Calculations on an Ir atom occupying a Si lattice site in 4H-SiC (space group P63mc) (4H polytype, charge -1, spin 1, on the hexagonal site of Si, about Cs symmetry, nucleus: Si with 4 C at 1.85 to 1.90 Å, 3.08 Å from the atom with the most spin, mean of 2 alike) with hybrid DFT (HSE06) (remark: the ground state is unsure; the isotropic part lacks core polarization) yield an isotropic hyperfine constant a(²⁹Si) of -10.6 MHz and an axial spin-dipolar term b of the ²⁹Si A-tensor (A∥ = a_iso + 2b) of -0.48 MHz.